Calculated properties

HfSn3O8 (Pmmm)
functional: r²SCAN
atomic volume: 12.2 A^3/atom